Task: estimate the r2SCAN result for triclinic AgMg(CO3)2 [P-1, #2] (temp. 600 K).
Answer: lattice thermal conductivity (kL) 3.2 W m-1 K-1, κL (isotopically pure) 3.2 W m-1 K-1, polycrystalline lattice thermal conductivity (100 nm grain size) 2.7 W m-1 K-1, phononic thermal diffusivity 0.96 mm²/s, CV/V 3.31 MJ/(m³ K) and heat-capacity-weighted mean anharmonic linewidth relative to frequency (%) 3.9

Q: What does r2SCAN give for tetragonal Cu2GaBS4 [I-4, #82] (temp. 600 K)?
A: The lattice thermal conductivity κL in the a direction is 3.1 W m-1 K-1, the κph ∥ b is 3.1 W m-1 K-1 and the κL along c is 3.3 W m-1 K-1.